Simulation summary

| formula | space group | case | functional | average surface stress (fxx + fyy)/2 (positive in tension) [N/m] |
|---|---|---|---|---|
| Zr4Co4Ge7 | I4/mmm | (101) surface, ending in half a plane of Zr2Ge2 over 2 Co | DFT-r2SCAN | 1.1 |
| InTi2V | P4/mmm, no. 123 | (1 0 1) facet, terminated by half a layer of V over Ti | DFT-r2SCAN | 0.8 |
| GePd5 | C2/m, no. 12 | (0 2 3) facet, terminated by PdGe over 8 Pd | DFT-r2SCAN | 2.1 |
| Mg2PdY | Cmcm, no. 63 | (0 1 0) facet, terminated by Y over 2 Mg | DFT-r2SCAN | 0.7 |
| uranium diarsenide | P4/nmm, no. 129 | (1 0 1) facet, terminated by As over As and U | DFT-r2SCAN | 0.8 |
| AgBaSe3Y | Cmcm, no. 63 | (1 3 0) facet, terminated by Ag over BaSe | r2SCAN+rVV10 | 0.7 |
| Zr2Co | I4/mcm | (101) surface, ending in Zr over Co | DFT-r2SCAN | 1.7 |
| Mo9Se11 | P63/m, no. 176 | (10-11) facet, terminated by Se (out of MoSe) over Se, Mo (out of MoSe) and 2 Se | DFT-r2SCAN | 0.3 |
| GaK3Te3 | P21/c, no. 14 | (0 1 1) facet, terminated by Te over K and Ga | r2SCAN+rVV10 | 0.3 |
| B2NbNi | Pnma, no. 62 | (1 0 0) facet, terminated by half a layer of Ni over Nb | DFT-r2SCAN | 2.8 |
| Gd2NCl3 | Pbcn | (110) surface, ending in half a plane of Cl over Cl, pattern: 1 of 2 that end so | DFT-r2SCAN | 0.3 |
| B2Ca3Ni7 | R-3m, no. 166 | (10-11) facet, terminated by half a layer of Ca over Ni, Ca and B | DFT-r2SCAN | 2.1 |